First-principles data

an O vacancy near the interface of orthorhombic HfO2(100) on amorphous Al2O3, 5.9 Å into the orthorhombic HfO2 from interface 1, at a site bonded to 3 Hf
functional: HSE06 hybrid DFT
remark: one site in one model
net spin moment (charge state -1): 1 μB
shortest distance across the vacancy, Hf-Hf (charge state -1): 3.18 Å
largest Hirshfeld spin of one atom, on Hf (charge state -1): 0.24 μB

Cl added to a regular C-C bond near the SiO$_{2}$/4H-SiC polar-face interface (model 4), 1.1 Å from the SiO$_{2}$/4H-SiC(0001) Si-face interface (interface 1), on the 4H-SiC side
functional: HSE06 hybrid DFT
remark: one site in one model; the passivant doesn't stay bonded at the defect; its depth differs with its charge
net spin moment (charge state -1): 0.00 μB
length of the Cl atom's shortest bond, to Si (charge state -1): 2.421 Å
intrinsic atomic orbital (IAO) charge of the Cl atom (charge state -1): -0.54 e

one H atom on free-standing graphene with a six-atom hole (one ring) whose 6 rim atoms each carry one H, where it lands
functional: RPBE-D3(0) on r2SCAN+rVV10 geometries
net spin moment: 1 μB

interstitial O defect in the near-interface region of an amorphous HfO$_{2}$/monolayer WSe$_{2}$ stack, within amorphous HfO$_{2}$, 6.8 Å off interface 2, attached to 3 Hf in charge state q = 0, to 3 Hf in charge state q = -2
functional: HSE06+D3(BJ)
remark: one site in one model; its depth differs with its charge
net spin moment (charge state -2): 0.00 μB
length of the O atom's shortest bond, to Hf (charge state -2): 2.007 Å
intrinsic atomic orbital (IAO) charge of the O atom (charge state -2): -0.70 e

(Si2O)≡Si• + H near the interface of Hf$_{0.5}$Zr$_{0.5}$O$_{2}$/SiO$_{2}$ on Si(001), 0.6 Å deep in Si, interface 1, top SiO$_{2}$/Si(001) interface
functional: HSE06 hybrid DFT
remark: one site in one model
net spin moment (charge state 0): 0.00 μB

one Br atom on free-standing graphene with a divacancy whose 4 rim atoms are replaced by N, at the transition state for passing through
functional: RPBE-D3(0) on r2SCAN+rVV10 geometries
remark: the spin state depends on the k-mesh
net spin moment: 0.92 μB

a Si dangling bond (backed by two Si and one O) with added F near the interface of SiO2 on Si0.75Ge0.25(001) strained to Si, 0.8 Å into the Si0.75Ge0.25 from interface 2
functional: HSE06 hybrid DFT
remark: one site in one model
net spin moment (charge state 0): 0.00 μB
length of the F atom's shortest bond, to Si (charge state 0): 1.595 Å
intrinsic atomic orbital (IAO) charge of the F atom (charge state 0): -0.54 e

complex of one oxygen vacancy and 2 hydrogen atoms near the a-SiO$_{2}$/a-InGaZnO$_{4}$ interface, at a depth of 2.2 Å in amorphous InGaZnO$_{4}$ from interface 2
functional: HSE06 hybrid DFT
remark: one site in one model; the passivant doesn't stay bonded at the defect
net spin moment (charge state +3): 1 μB
largest Hirshfeld spin of one atom, on Ga (charge state +3): 0.36 μB

Zr on Mo's site beside an adatom of H in free-standing monolayer 2H-MoSe2
functional: HSE06 hybrid DFT
remark: the same atoms are lower as another defect; the spin is unsure; such sites, shapes and spins missed their lab check
net spin moment (charge +1): 2 μB

an O vacancy with added S near the interface of amorphous HfO2 on amorphous SiO2, 1.2 Å into the amorphous HfO2 from interface 1
functional: HSE06 hybrid DFT
remark: one site in one model; the defect moves or rebonds away from this site
net spin moment (charge state +5): 1 μB
length of the S atom's shortest bond, to O (charge state +5): 1.500 Å
intrinsic atomic orbital (IAO) charge of the S atom (charge state +5): 1.32 e
largest Hirshfeld spin of one atom, on S (charge state +5): 0.51 μB

near-interface V_O–Cl complex for HfO$_{2}$/SiO$_{2}$ on Si(001), depth 0.1 Å into a-SiO$_{2}$ above interface 1, the upper Si(001) face
functional: HSE06 hybrid DFT
remark: one site in one model; the passivant doesn't stay bonded at the defect; its rebonding leaves an atom further out short of a bond
net spin moment (charge state 0): 1 μB
length of the Cl atom's shortest bond, to Si (charge state 0): 2.130 Å
intrinsic atomic orbital (IAO) charge of the Cl atom (charge state 0): -0.34 e
largest Hirshfeld spin of one atom, on Si (charge state 0): 0.43 μB

interstitial hydrogen near the SiO$_{2}$-on-Si$_{0.5}$Ge$_{0.5}$(001) interface, Si$_{0.5}$Ge$_{0.5}$ strained to Si, site 8.6 Å into the Si$_{0.5}$Ge$_{0.5}$ layer from interface 1, +1 charge state bonded to 1 Ge + 1 Si, -1 charge state bonded to 1 Si
functional: HSE06 hybrid DFT
remark: one site in one model
net spin moment (charge state +1): 0.00 μB
length of the H atom's shortest bond, to Si (charge state +1): 1.556 Å
intrinsic atomic orbital (IAO) charge of the H atom (charge state +1): -0.11 e

one O$_{2}$ molecule on an unsupported monolayer of h-BN perforated by an N-centred four-atom vacancy cluster with 6 singly H-capped rim atoms, at the bottom of the physisorption potential well
functional: rev-vdW-DF2 on r2SCAN+rVV10 geometries
net spin moment: 2 μB

Ga vacancy (V_Ga) near the heterojunction of pseudomorphic Al$_{0.5}$Ga$_{0.5}$N with GaN(0001), 4.2 Å into the GaN from interface 2 (N-face (000$\bar{1}$) GaN against Al$_{0.5}$Ga$_{0.5}$N), site bonded to 4 N
functional: HSE06 hybrid DFT
remark: one site in one model; the defect moves or rebonds away from this site
net spin moment (charge state +3): 0.00 μB
shortest distance across the vacancy, N-N (charge state +3): 1.53 Å

near-interfacial In_i defect in an a-HfO$_{2}$/a-InGaZn$_{4}$O$_{7}$ stack, 6.0 Å into the amorphous HfO2 from interface 1, bonded to 6 O at charge +3, bonded to 1 Hf + 3 O at charge +1
functional: HSE06 hybrid DFT
remark: one site in one model
net spin moment (charge state +2): 1 μB
length of the In atom's shortest bond, to O (charge state +2): 2.130 Å
intrinsic atomic orbital (IAO) charge of the In atom (charge state +2): 0.77 e
largest Hirshfeld spin of one atom, on In (charge state +2): 0.35 μB

H_i close to the Si(001)–SiO$_{2}$ boundary, within amorphous SiO$_{2}$, 0.6 Å off interface 1, attached to 2 Si in charge state q = +1, to 1 Si in charge state q = -1
functional: HSE06 hybrid DFT
remark: one site in one model; its rebonding leaves an atom further out short of a bond
net spin moment (charge state 0): 1 μB
length of the H atom's shortest bond, to Si (charge state 0): 1.477 Å
intrinsic atomic orbital (IAO) charge of the H atom (charge state 0): -0.15 e
largest Hirshfeld spin of one atom, on Si (charge state 0): 0.48 μB

substitutional As on the Si site near the Si$_{3}$N$_{4}$ surface covered with SiO$_{2}$, site with 1 N and 3 O neighbors in amorphous SiO$_{2}$, 1.1 Å away from interface 2
functional: HSE06 hybrid DFT
remark: one site in one model
net spin moment (charge state +1): 0.00 μB
length of the As atom's shortest bond, to O (charge state +1): 1.686 Å
intrinsic atomic orbital (IAO) charge of the As atom (charge state +1): 2.03 e

O vacancy with added F near the interface of orthorhombic Hf$_{0.5}$Zr$_{0.5}$O$_{2}$(100) on amorphous SiO$_{2}$, in o-Hf$_{0.5}$Zr$_{0.5}$O$_{2}$, 3.0 Å away from interface 1
functional: HSE06 hybrid DFT
remark: one site in one model
net spin moment (charge state +1): 0.00 μB
length of the F atom's shortest bond, to Zr (charge state +1): 2.182 Å
intrinsic atomic orbital (IAO) charge of the F atom (charge state +1): -0.51 e